Calculated properties

PBEsol+SOC predicts that Ru_Co (site 4 of 7) in Co₇Ni₂Cu in P3m1 (Ru doping level: 14.3%) has a density of states within about 0.4 eV of the Fermi level of 1.099 states/eV per atom, a net spin moment of the cell of 10.59 μB, a largest spin moment on one atom of 1.674 μB and a largest orbital moment on one atom, in size of 0.082 μB.
DFT-PBEsol predicts that the (110) surface of Ti2CrCo in Fm-3m (6.3 Å film) has a theoretical band gap of 0.00 eV.
DFT-PBEsol gives MoRhCo₂ in P3m1 a bulk modulus of 230 GPa.
SevenNet-0 (machine-learned potential) gives TiPt₄Au₄ in Cm a transverse speed of sound in a polycrystal of 1.203 km/s and an elastic Debye temperature of 159.8 K.
hybrid DFT (HSE06) gives BaCaF₂ in R3̄m (remark: doubtful: it includes the strain energy of another functional's geometry) an energy of formation of -3.01 eV per atom.
HSEsol predicts that Au₂Ag₇ in P3̄1m has a density of states within about 0.4 eV of the Fermi level of 0.210 states/eV per atom.
PBEsol+D3(BJ) gives Ge₂Sn₃C₃ in Pm a density of states within about 0.4 eV of the Fermi level of 0.085 states/eV per atom.
DFT (r2SCAN) predicts that a Ge₂C(100) slab in I4̄m2 (7.0 Å thick) has a work function of 4.60 eV.
PET-OMat-S+D3(BJ) (machine-learned potential) predicts that Se substituting for I in Ba2AgO6I in R-3 (1 in 4) has a substitution energy of 0.32 eV.
WC predicts that LaRhNiSi2 in P4/nmm (remark: doubtful: it includes the strain energy of another functional's geometry) has an energy of formation of -0.96 eV per atom.
BEEF-vdW gives BaSrAu4 in Immm (remark: doubtful: it includes the strain energy of another functional's geometry) an energy of formation of -0.77 eV per atom.
vdW-DF-cx predicts that neutral Va_S (site 2 of 6) in Cd₇HgS₆Te₂ in P3m1 (48 atoms per supercell, pure elements as reference) (remark: doubtful: it includes the strain energy of another functional's geometry) has a defect formation energy of 2.69 eV.
DFT-PBEsol predicts that Lu_Pb in lead diselenide in I4/mcm (substitution level 1/8) (remark: doubtful) has a substitution energy of -2.77 eV.
HISS+SOC gives NiBi₄ in P4/nbm a density of states within about 0.2 eV of the Fermi level of 0.411 states/eV per atom.
DFT (r2SCAN) predicts that CoNiCu₂ in P6̄m2 has a volume of 11.1 Å³ per atom.
MGGAC predicts that Ta₂TiFe₃As₃ in Amm2 has a theoretical band gap of 0.00 eV.
DFT (LDA) gives a neutral Sc vacancy (13-fold site) in Mg3Sc4Rh in P4/mmm (32-atom cell) (remark: doubtful: a missing or small moment may come from starting with too little spin, or none) a net spin moment of the cell of 0.006 μB and a largest spin moment on one atom of 0.001 μB.
HISS gives Sb2S2Te in R3m a theoretical smallest direct gap of 1.121 eV and a hole mass (harmonic mean over directions) of 0.793 m_e.
HLE17 gives the (11-20) surface of AsTe2 in P-3m1 (14.5 Å film) a work function of 5.96 eV.
DFT-PBEsol predicts that Pb_Sn in Sc₅Ga₂Sn in Fmmm (substitution level 1/4) has a substitution energy of 0.53 eV.
r²SCAN+SOC gives HfZrCN in I4̄m2 a density of states within about 0.4 eV of the Fermi level of 0.230 states/eV per atom.
DFT (LDA) gives WMoO₆ in Pm a hole mass (harmonic mean over directions) of 1.723 m_e.
r²SCAN+D3(BJ)-ATM gives a Mg₂Y₃In(110) slab in P4/mmm (10.6 Å thick) a density of states within about 0.2 eV of the Fermi level of 1.140 states/eV per atom.
PET-MAD-S 1.6 (machine-learned potential) predicts that ScRu₂Ge₂ in I4/mmm has an energy of formation of -0.55 eV per atom.